With rev-vdW-DF2, we obtain for an ordered monolayer of the amine C4H11N (R-NH2 → RNH2*, R = butyl) on bare Ir(111) (3.93 molecules per nm², 1 per cell) (remark: this kind of calculation missed its lab check; such tilts were far too large) a chain tilt θt away from the perpendicular to the surface of 54 deg.
Calculations on the reaction Si-C + HCl → Si-Cl + H-C of one molecule with one Si-C bond in hydrogenated a-SiC containing 42 atom % H (Si₄₀C₄₄H₆₀ supercell) (for cleavage of one typical Si–C bond of length 1.92 Å, Si center bound to 4 C, departing C bound to 2 H and 2 Si, angles at C of 103°, 109° and 120° to the bond) with transition-state theory on r2SCAN+rVV10 (remark: not checked against measurements; the glass is a bond-switching model; no tunnelling or back reaction) yield a log10 prefactor (s⁻¹, incl. ZPE term, 900 °C) of 13.3.
With r2SCAN, we obtain for an O vacancy with added H near the interface of amorphous ZrO2 on amorphous Al2O3 (0.1 Å into the amorphous Al2O3 from interface 1) (remark: one site in one model; a metastable level in HSE06; the passivant doesn't stay bonded at the defect; the defect moves or rebonds away from this site; a nearby site is lower; a lower state of another sort isn't counted; includes a wider rearrangement of the stack; the same calculation in HSE06 missed its lab check) a trap energy ET − EV for the +2/+1 transition, with respect to the a-ZrO₂ valence band of 1.95 eV.
Calculations on AlH2(Me-amd) adsorbed on Al-terminated Ni2Al3(10-11) (Me-amd: N,N'-dimethylacetamidinate) with rev-vdW-DF2 yield a carbon–carbon bond length in the adsorbate of 1.53 Å and a longest Al–H bond in the adsorbed species of 1.77 Å.
With rev-vdW-DF2, we obtain for solid Ru(C15H19)2 (C15H19 has SMILES CC(C)c1c[c-](C(C)C)c2ccccc12) (molecular crystal, SG P21/c, 4 f.u./primitive cell, hypothetical packing modeled on the Fe analog) a ⟨Ru–C⟩ of 2.204 Å, an intermolecular d_min(H···H) of 1.97 Å, a smallest intermolecular C–H separation of 2.68 Å and an intermolecular d_min(C···C) of 3.62 Å.
With HSE06 on r2SCAN geometries, we obtain for an O atom (bonded to 2 In and 2 Ga; 3.68 Å from the defect) at interstitial H (charge +1; as a hydroxyl; nearest metals Ga at 2.4 Å, In at 2.6 Å, In at 2.7 Å, Zn at 2.8 Å and In at 3.0 Å) in In-Ga-Zn oxide (amorphous, 3:1:1 metal atomic ratio) (remark: such values missed their lab check; a learned potential made the glass) a ¹⁷O quadrupolar coupling constant C_Q of 3.00 MHz.
With r2SCAN, we obtain for cobalt on the hafnium site (Co_Hf) in ferroelectric orthorhombic HfO₂ (remark: this charge state isn't settled) a minimum Co–O interatomic distance in charge state +2 of 1.83 Å, a distance of the Co atom from the lattice site, charge +2 of 0.33 Å, a minimum Co–O interatomic distance in charge state +1 of 1.71 Å, a distance of the Co atom from the lattice site, charge +1 of 0.34 Å, a minimum Co–O interatomic distance in charge state -3 of 1.97 Å and a distance of the Co atom from the lattice site, charge -3 of 0.79 Å.
With r2SCAN+rVV10, we obtain for a 5-atom Zn cluster on bare tetragonal W2N(001), of the β-Mo2N type (lowest form found, unreacted with the surface) (remark: this method missed its lab check; the program warned about an electronic state; the slab's magnetism may be an artefact; the surface is metastable, as it has a lower form) a binding energy per atom relative to isolated adatoms (positive = bound) of 0.12 eV, an E_(N−1) + E1 − EN (adsorbed clusters and isolated adatom) of 0.38 eV, a formation energy per atom relative to the bulk metal of -0.55 eV, an energy released per atom on forming the adsorbed cluster from free gas-phase atoms (positive if exothermic) of 2.23 eV and a binding energy relative to separate adsorbed clusters of 3 and 2 atoms (positive if bound) of 1.23 eV.
With r2SCAN+rVV10, we obtain for InMe3 adsorbed on AlN(0001), with three F for every four top Al atoms (1.00 intact molecules per nm²) (remark: partly dissociated, with a bond stretched by over 18%; the slab has an unscreened polarization field; at best metastable, as a reacted form is lower in r2SCAN+rVV10; a bond of the surface opens) a min. d(In–F), adsorbate In to surface F of 2.20 Å, a min. d(C–Al), adsorbate C to surface Al of 2.00 Å, a largest Δr(In–C) upon adsorption of 0.517 Å and a largest Δr(C–H) upon adsorption of 0.013 Å.
With HSE06, we obtain for an O vacancy in the interfacial region of orthorhombic Hf₀.₅Zr₀.₅O₂(100) on amorphous Al₂O₃ (3-coordinated site (all Al) in amorphous Al₂O₃, 3.4 Å away from interface 1) (remark: one site in one model; a metastable level; the defect moves or rebonds away from this site; a lower structure may be missing; this method missed its lab check; includes rebonding) an optical (+1 → +2) transition level above the o-Hf₀.₅Zr₀.₅O₂ VBM of 1.96 eV and a configuration coordinate displacement ΔQ for the +2/+1 transition of 9.2 amu^½ Å.
With CCSD(T)//ωB97X-D3(BJ), we obtain for TaH₃F₂ + SiH₄ → TaH₄F + SiH₃F (gas-phase ligand exchange) (remark: not checked against measurements) a ΔHr(T = 298 K) of 111.2 kJ/mol.
Calculations on an O atom (bonded to 1 In and 3 Zn; 3.70 Å from the defect) at an O vacancy with one H 4.0 Å away (charge -1; as H on metal; the missing O was bonded to 2 In and 1 Ga; the metals nearest to the vacant site are Zn at 1.7 Å, In at 2.0 Å, In at 2.5 Å, Zn at 3.0 Å and Ga at 3.5 Å) in amorphous InGaZnO4 (cooled at 270 K/ps) with HSE06 on r2SCAN geometries (remark: such values missed their lab check; a learned potential made the glass; it may ionize in a larger cell; metals trap two of the electrons, and in HSE06 such forms are almost never as stable as charge +1) yield a ¹⁷O quadrupolar coupling constant C_Q of 2.61 MHz.
With PBEsol ΔSCF on HSE06 geometries, we obtain for a Ge atom (bonded to 1 Si at 2.41 Å and 2 Ge at 2.46 to 2.53 Å; 2.0 Å from the defect's centre; 4.8 Å into the Si0.5Ge0.5 from the interface) at a Ge vacancy (charge -1; spin moment 1 μB; 3.5 Å into the Si0.5Ge0.5 from the interface) in a stack of pseudomorphic Si0.5Ge0.5 on Si(001) (remark: atoms' shifts narrowly missed their lab check; one small model of the interface; the mean of any spin-split line) a shift in the germanium 2p core-electron binding energy from its mean inside the pristine Si₀.₅Ge₀.₅ of -0.69 eV.
Calculations on Sc on Si's site in Si2N2O [Cmc21] (in its lowest form at each charge) with r2SCAN (remark: not checked against measurements) yield a lowest eigenvalue of the elastic dipole tensor in charge state -1, with the Fermi level at the VBM (positive for lattice expansion) of 7.6 eV, an intermediate principal double-force moment of the defect (elastic dipole, positive = expansive), charge -1, Fermi level at the top of the valence band of 14.4 eV and a most positive principal value of the elastic dipole tensor for charge state -1, Fermi level pinned at the VBM (positive for an expansive defect) of 18.8 eV.
With HSE06, we obtain for the S_N substitutional defect near the Al₂O₃/GaN(0001) interface (4.1 Å inside GaN from interface 1, Al₂O₃/GaN on the (0001) Ga face) (remark: one site in one model; shallow levels aren't counted) a lowest-energy charge state over the entire GaN bandgap of 1 e.
With r2SCAN+rVV10, we obtain for the reaction 1/2 N2(g) → N(surface) on NiAl (110) surface, bare before adsorption, with 13.0 × 10¹⁴ N atoms/cm² adsorbed (surface unit cell of 0.92 nm²) (remark: this method missed its lab check; a rebuilt layer, which a real surface needn't reach; its electronic state is in doubt; r2SCAN+rVV10's magnetism here may be an artefact) an average reaction energy from zero to this coverage of -0.72 eV.